DFT results

When the zirconium-vacancy pair (ZrHf–VO) in monoclinic HfO2 (space group P21/c) (on O bonded to 4 Hf at 2.20 Å on average, magnetization 0 μB per cell at charge 0 and 1 μB per cell at charge -1) is calculated with DD-r2SCAN, the mass-weighted displacement ΔQ between the charge states (0/-1) is 2.01 amu^½ Å and the largest displacement of an atom between the charge states (0/-1) is 0.13 Å.

When tetrakis(dimethylamido)hafnium adsorbed on a full inhibitor layer of CF3COOH (bound by CF3COOH → C2O2F3* + ½ H2; 6.3 per nm²) on pristine Ru(0001) (lateral cell area: 1.57 nm²) is calculated with r2SCAN+rVV10 (remark: the adsorbed precursor is ionized, so this holds only at about one per cell), the shortest distance from the molecule's H to an inhibitor's F is 2.43 Å, the height of the precursor's Hf above the undisturbed layer's top heavy atom is 3.5 Å and the net Bader charge of the adsorbed molecule is 0.44 e.

When the reactant complex of the gas-phase reaction HfI4 + SiF(OH)(OSiH3)2 → Hf(OSiF(OSiH3)2)I3 + HI (singlet; second reactant: a molecular model of a silanol beside a fluoride; surface modeled: silica) is calculated with ωB97X-D3(BJ), the Hf-I distance (bond that the reaction breaks) is 2.71 Å, the Hf-I Mayer bond order (bond that the reaction breaks) is 1.04, the H-O distance (bond that the reaction breaks) is 0.97 Å, the H-O Mayer bond order (bond that the reaction breaks) is 0.87, the Hf-O distance (bond that the reaction forms) is 2.31 Å and the Hf-O Mayer bond order (bond that the reaction forms) is 0.33.

When the first transition state in the aqueous cleavage of the Si-N bond of Si(NH2)3-N(CH3)2 (a cluster model of SiCN) by OH⁻ (3 further explicit waters, etchant at 1 mol/L, associative path; at this point: Si-O forms and H transfer) is calculated with B3LYP-D4/C-PCM, the Si-N distance (bond to the leaving group) is 1.816 Å, the magnitude of the imaginary frequency is 441 cm-1, the Si-O distance (forming bond) is 2.262 Å and the angle between the forming bond and the bond to the leaving group is 179 degrees.